DFT results

With HSE06, we obtain for H₄K₂Ni (space group #139) (with the lattice vectors of Rb₂NiH₄) a computed smallest direct gap of 2.892 eV.

Calculations on As₇BiS₁₂ (space group #6) (biaxially strained by -0.8% in the (010) plane) with LDA yield a computed smallest direct gap of 0.828 eV.

With PBEsol+SOC, we obtain for Al₅As₆Ga (space group #25) a computed smallest direct gap of 1.219 eV.

Calculations on CdI2-type GeS₂ with r2SCAN yield a computed smallest direct gap of 1.529 eV.

Calculations on Cl₆PdRa (space group #166) with HSE06 yield a computed smallest direct gap of 2.070 eV and a hole mass (harmonic mean over directions) of 1.708 m_e.

With LDA, we obtain for Cl₄H₂Si₂ (space group #14) a computed smallest direct gap of 4.130 eV.

Calculations on CsF₆LaZn (space group #149) with HSE06 yield a computed smallest direct gap of 7.472 eV.

With HSE06, we obtain for PbTe₄Zn₃ (space group #160) a computed smallest direct gap of 1.833 eV.